Simulation summary

crystal, symmetry, case, functional, remark, result
TaNb5In2, I4/mmm, -, GGA-PBEsol, -, volume per atom 18.4 Å3/atom
PtLa₂Ba(112̄0) surface, R3̄m, 8.4 Å film, r2SCAN+SOC, -, surface energy per unit area 0.71 J/m^2
Bi₂Sb₂S₃Te₃, Pm, -, LDA, doubtful: it includes the strain energy of another functional's geometry, enthalpy of formation -0.26 eV/atom
CsRbCd2Sb2, P4mm, "Si substituting for Sb (site 1 of 2), 1 in 8", vdW-DF2, doubtful: it includes the strain energy of another functional's geometry, ΔE_sub 1.50 eV
FeCo4Pd3Pt2, Pmmm, -, r²SCAN, -, electronic DOS in a window of about ±0.4 eV centered on the Fermi energy 0.792 states/eV per atom; DOS spin polarization near EF -63.55 %; largest single-site spin moment (m_max) 3.240 Bohr magnetons
AlPd₂(100) surface, I4/mmm, 13.2 Å film, HSE06, doubtful, electronic DOS in a window of about ±0.2 eV centered on the Fermi energy 0.354 states/eV per atom
Al4HfZr2C6, R3m, "Cd substituting for Al (site 2 of 4), 1 in 16", r²SCAN, -, "cell length a 3.340 angstrom; c 49.43 angstrom; doped-site bond distance d_avg, averaged over the 4 nearest neighbours 2.248 angstrom; volume change per atom 1.277 %"
CoRh₄V₄, I4/mmm, -, r²SCAN, -, electronic DOS in a window of about ±0.4 eV centered on the Fermi energy 1.001 states/eV per atom
Sn₂Ga₃PtCa₃, P31m, -, r²SCAN, -, cell length a 7.245 angstrom; c 4.452 angstrom
H₆AlO₄I, C2/c, -, DD-PBE0, -, calculated maximum gap around the Fermi energy 7.138 eV; calculated highest occupied to lowest unoccupied eigenvalue gap 7.138 eV
Ba₄N₂FBr, R3̄m, "substitutional S on the N site, 1 in 8", r2SCAN+D3(BJ), -, ΔE_sub -2.38 eV
CdMgSTe, R3m, -, HSE06, -, calculated maximum gap around the Fermi energy 1.211 eV; calculated highest occupied to lowest unoccupied eigenvalue gap 1.211 eV